First-principles data

## the reaction Rh(cod)(Cp)* + O* → Rh(cyclo[CH2CH2CHCHCH2CHCHCH])(Cp)* + OH* on Rh(111) precovered with 5.1 O per nm², 1.57 nm² cell, cod: 1,5-cyclooctadiene
optB88-vdW//rev-vdW-DF2 results
remark: the same calculation in rev-vdW-DF2 missed its lab check on clean surfaces' barriers
activation barrier from the separately adsorbed reactants: 1.28 eV

## amorphous oxide with a metal composition of In:Ga:Zn = 4:2:3, O atom (bonded to 3 In and 1 Zn; 3.31 Å from the defect) at an O vacancy holding one H (charge +1; as H on metal; the missing O was bonded to 1 In, 1 Ga and 2 Zn; nearest metals Zn at 1.8 Å, Zn at 2.1 Å, In at 2.5 Å, Ga at 2.9 Å and Zn at 3.4 Å)
DFT-r2SCAN results
remark: not checked against measurements; a learned potential made the glass; without the cell's charged background, about 0.2 eV higher per unit of positive charge; with the core hole its sign may differ
initial-state O 1s binding-energy shift (relative to its element's mean in the defect-free film): -0.06 eV
initial-state O 1s binding-energy shift (relative to the same atom without the defect): 0.03 eV

## unpassivated silicon (100) in the p(2×2) tilted-dimer structure, Ta atom (in C8H24N4Ta; bonded to 4 N, and to Si of the surface) of reacted Ta(NMe2)5 (split into C6H18N3Ta (on Si) and 2 × C2H6N (on Si)), 0.85 nm⁻² coverage
HSE06 ΔSCF on r2SCAN+rVV10 geometries results
remark: its lab check passed, but had no case like this; its calibration, in a metal, may not carry over; other products may be lower; less sure, as electrons probably drifted into a level that the hole pulls down; less sure for a transition metal in a compound
core-level Ta 4f7/2 binding energy (from the vacuum level of the adsorbate-free surface, calibrated to one measured line): 30.10 eV

## dissociation of Co(cyclo[CCHCHCHCH])* into Co* and cyclo[CCHCHCHCH]* on the Al/Co-terminated CoAl(110) surface
optB88-vdW//rev-vdW-DF2 results
remark: the same calculation in rev-vdW-DF2 missed its lab check; the saddle has no imaginary mode on a rigid slab
activation barrier from the adsorbed reactant: 0.71 eV

## Ir(111) with a quarter monolayer of O adsorbed at fcc hollows in a (2×2) pattern, surface Ir atom (bonded to 9 Ir, and to C of the adsorbate; 1.2 Å below the adsorbate-free surface's top heavy atom) beside the adsorbed product of the step Pt(MeCp)Me3 → C9H15Pt* + H* (Pt(MeCp)Me3 dissociates at a C-H bond of the ring's methyl), 0.98 nm⁻² coverage
r2SCAN+rVV10 results
remark: the product may have lower forms
shortest bond length Ir-Ir: 2.72 Å
longest bond length Ir-Ir: 2.75 Å
bond length Ir-C (to the adsorbate): 2.24 Å

## amorphous Si28B6P4O75 (BPSG, 3 B : 2 P : 14 Si), one H2 molecule, bottleneck in one cell, ring of 7 Si + 1 B + 3 P + 11 O, center 2.42 Å from the closest atom of the pristine glass, closest contact d(H–O) = 2.25 Å
transition-state theory on r2SCAN+rVV10 results
remark: not checked against measurements; the glass is a bond-switching model; uncertain by an order of magnitude or more; a real film may be far more permeable
log10 of the permeability in mol/(m s Pa) (that cell's, dilute gas, 25 °C): -16.4
log10 of the permeability in mol/(m s Pa) (that cell's, dilute gas, 200 °C): -15.1
log10 of the permeability in mol/(m s Pa) (that cell's, dilute gas, 400 °C): -14.4
log10 of the permeability in mol/(m s Pa) (that cell's, dilute gas, 900 °C): -13.6

## MoO2Cl(a) → MoOCl(a) + O(a) on the Si-terminated (110) face of Mo3Si
rev-vdW-DF2 results
remark: this method puts whole depositions too far uphill
reaction energy (each species adsorbed separately): 0.12 eV

## O vacancy with added H near the amorphous Al2O3/amorphous In3GaZn2O8 interface, z = 0.4 Å into amorphous Al2O3, with z = 0 at interface 2
DFT-r2SCAN results
remark: one site in one model; a metastable level in HSE06; the passivant doesn't stay bonded at the defect; includes a wider rearrangement of the stack; the same calculation in HSE06 missed its lab check
transition level above valence band of amorphous In3GaZn2O8 (+2/+1): 0.50 eV

## gaseous SiF(NH2)3⁺, doublet, cation of: triaminofluorosilane
ωB97X-D3(BJ) results
zero-point energy: 2.248 eV

## LiB (P63/mmc), r2SCAN structure
LAK results
remark: the lattice has imaginary phonons at 295 K in one or more functionals
ballistic conductance per area (across the (0001) plane): 0.762 ×10¹⁵ S/m²
ballistic conductance per area (across the (10-10) plane): 0.197 ×10¹⁵ S/m²
ballistic conductance per area (across the (11-20) plane): 0.201 ×10¹⁵ S/m²
ballistic conductance per area (across the (10-11) plane): 0.575 ×10¹⁵ S/m²

## gaseous bis(tert-butylimido)bis(dimethylamido)molybdenum (Mo(NtBu)2(NMe2)2), C atom (bonded to 3 H and C; one of 6 alike), single molecule in vacuum
r2SCAN+rVV10 results
bond length C-H: 1.09 Å
bond length C-C: 1.53 Å

## gallium and tantalum co-doped tetragonal-phase HfO2 (P42/nmc), at 12.5% and 12.5% of cation sites, respectively, zero pressure, one Hf24Ga4Ta4O64 SQS
r2SCAN+rVV10 results
remark: not checked against measurements; the tetragonal cell is distorted, and is tetragonal only on average
shortest edge of the pseudocubic cell: 5.008 Å
middle edge of the pseudocubic cell: 5.011 Å
longest edge of the pseudocubic cell: 5.267 Å